DFT results

Calculations on rhombohedral Ta2InC (space group R3m, no. 160) with HSE (remark: without LO-TO splitting) yield a highest phonon wavenumber at q = 0 (without LO–TO splitting) of 674 cm-1.
With r²SCAN, we obtain for monoclinic HfO2 (space group C2/m, no. 12) (remark: doubtful: two programs disagree under PBEsol; without LO-TO splitting) a highest phonon wavenumber at q = 0 (without LO–TO splitting) of 861 cm-1. Experimentally, HfO2 (monoclinic, P21/c) has a highest zone-centre phonon of 774 cm⁻¹ (highest Raman-active mode, Raman spectroscopy).
With BEEF-vdW, we obtain for orthorhombic CsAuTe (space group Cmcm, no. 63) (remark: without LO-TO splitting) a highest phonon wavenumber at q = 0 (without LO–TO splitting) of 171 cm-1.
Calculations on CuAl2-type In2Cu (space group I4/mcm) (+4.5% shear strain between [001] and [100]) with r²SCAN (remark: without LO-TO splitting) yield a highest phonon wavenumber at q = 0 (without LO–TO splitting) of 167 cm-1.